Relaxed structures from a DFT study of the reaction Ga(CH3)3(g) → Ga(CH3)2* + CH3* (dissociative adsorption; Ga(CH3)2 goes to the As atom and CH3 to the Al atom) at two bonded surface atoms (bare Al and bare As) on clean GaAs(110)

They can include metastable forms and reference structures, such as a clean host or a free molecule. Learned potentials proposed many of the starting structures, and made any amorphous part.

A slab (AlAs30Ga29H12), relaxed in r2SCAN+rVV10 with the first 24 atoms held:
72
Lattice="11.9806 0 0 0 11.2954 0 0 0 27.5" pbc="T T F"
H 0 0.529 6.033
H 3.994 0.529 6.033
H 7.987 0.529 6.033
H 1.997 3.73 6
H 5.99 3.73 6
H 9.984 3.73 6
H 0 6.176 6.033
H 3.994 6.176 6.033
H 7.987 6.176 6.033
H 1.997 9.378 6
H 5.99 9.378 6
H 9.984 9.378 6
As 0 1.412 7.282
As 3.994 1.412 7.282
As 7.987 1.412 7.282
Ga 1.997 2.824 7.282
Ga 5.99 2.824 7.282
Ga 9.984 2.824 7.282
As 0 7.06 7.282
As 3.994 7.06 7.282
As 7.987 7.06 7.282
Ga 1.997 8.472 7.282
Ga 5.99 8.472 7.282
Ga 9.984 8.472 7.282
Ga 3.993 5.572 9.242
Ga 7.988 5.575 9.242
Ga 11.979 5.574 9.242
Ga -0.001 11.22 9.241
Ga 3.994 11.22 9.241
Ga 7.988 11.222 9.242
As 1.995 4.16 9.292
As 5.991 4.162 9.292
As 9.984 4.161 9.294
As 1.995 9.808 9.291
As 5.992 9.808 9.292
As 9.983 9.808 9.293
As 3.995 1.314 11.267
As 7.987 1.315 11.269
As 11.979 1.316 11.265
Ga 1.997 2.736 11.26
Ga 5.99 2.74 11.26
Ga 9.984 2.739 11.263
As 3.991 6.963 11.266
As 7.987 6.963 11.268
As 11.979 6.962 11.269
Ga 1.994 8.387 11.261
Ga 5.989 8.384 11.259
Ga 9.983 8.385 11.261
As 1.997 4.169 13.256
As 5.989 4.17 13.263
As 9.984 4.172 13.26
Ga 0.001 5.593 13.335
Ga 3.992 5.594 13.328
Ga 7.986 5.59 13.332
As 1.998 9.82 13.255
As 5.991 9.818 13.255
As 9.984 9.821 13.254
Ga 0.002 11.241 13.332
Ga 3.997 11.241 13.336
Ga 7.988 11.241 13.336
Ga 1.99 2.337 14.823
Al 5.982 2.331 14.828
Ga 9.983 2.336 14.825
Ga 1.993 7.989 14.823
Ga 5.984 7.984 14.819
Ga 9.982 7.991 14.824
As 3.983 1.146 15.494
As 11.978 1.147 15.492
As 7.989 1.151 15.49
As 3.99 6.796 15.489
As 7.985 6.798 15.485
As 11.978 6.801 15.49
